Simulation summary

r2SCAN+rVV10 predicts that YAcBr6 [P-6] has a volume of 30.8 Å³ per atom.